Within rev-vdW-DF2, SiCl(CH3)3_ads on molybdenum (110) (remark: this method missed its lab check on binding energies) is found to have a harmonic ΔG_ads at 200 °C, 10 Pa of 0.50 eV, a harmonic ΔG_ads at 300 °C, 10 Pa of 0.73 eV and a harmonic ΔG_ads at 400 °C, 10 Pa of 0.96 eV.
Within rev-vdW-DF2, SiHI3 adsorbed on the Co/Si-terminated CoSi(100) surface (remark: this method missed its lab check on binding energies; an adsorbate has partly split; some starts fell apart, so it may be short-lived) is found to have a harmonic ΔG_ads at 200 °C, 10 Pa of -1.48 eV, a harmonic ΔG_ads at 300 °C, 10 Pa of -1.21 eV and a harmonic ΔG_ads at 400 °C, 10 Pa of -0.94 eV.
Within RPBE//rev-vdW-DF2, MoOCl adspecies on the Si termination of Mo3Si(110) (remark: the same calculation in rev-vdW-DF2 missed its lab check on binding energies) is found to have a harmonic ΔG_ads at 200 °C, 10 Pa of -2.49 eV, a harmonic ΔG_ads at 300 °C, 10 Pa of -2.20 eV and a harmonic ΔG_ads at 400 °C, 10 Pa of -1.92 eV.
cyclo[CH2CH2CH2CHCH] adsorbed on Ir(111) was studied in rev-vdW-DF2 (remark: this method missed its lab check on binding energies), where its harmonic ΔG_ads at 200 °C, 10 Pa equals -0.19 eV, its harmonic ΔG_ads at 300 °C, 10 Pa equals 0.10 eV and its harmonic ΔG_ads at 400 °C, 10 Pa equals 0.38 eV.
Within RPBE//rev-vdW-DF2, AlClF2 adsorbed on the Al/Rh-terminated RhAl(110) surface (remark: the same calculation in rev-vdW-DF2 missed its lab check on binding energies; some starts fell apart, so it may be short-lived) is found to have a harmonic ΔG_ads at 200 °C, 10 Pa of 0.11 eV, a harmonic ΔG_ads at 300 °C, 10 Pa of 0.37 eV and a harmonic ΔG_ads at 400 °C, 10 Pa of 0.63 eV.
Within RPBE//rev-vdW-DF2, RuOF2_ads on ruthenium (0001) (remark: the same calculation in rev-vdW-DF2 missed its lab check on binding energies; some starts fell apart, so it may be short-lived) is found to have a harmonic ΔG_ads at 200 °C, 10 Pa of -1.53 eV, a harmonic ΔG_ads at 300 °C, 10 Pa of -1.25 eV and a harmonic ΔG_ads at 400 °C, 10 Pa of -0.97 eV.
Within RPBE//rev-vdW-DF2, chd adsorbed on Si-terminated tetragonal MoSi2(112) (chd: 1,3-cyclohexadiene) (remark: the same calculation in rev-vdW-DF2 missed its lab check on binding energies) is found to have a harmonic ΔG_ads at 200 °C, 10 Pa of 0.57 eV, a harmonic ΔG_ads at 300 °C, 10 Pa of 0.86 eV and a harmonic ΔG_ads at 400 °C, 10 Pa of 1.14 eV.
Within RPBE//rev-vdW-DF2, Al(N(CH3)2)2F adsorbed on the Al/Co-terminated CoAl(110) surface (remark: the same calculation in rev-vdW-DF2 missed its lab check on binding energies) is found to have a harmonic ΔG_ads at 200 °C, 10 Pa of 0.49 eV, a harmonic ΔG_ads at 300 °C, 10 Pa of 0.81 eV and a harmonic ΔG_ads at 400 °C, 10 Pa of 1.12 eV.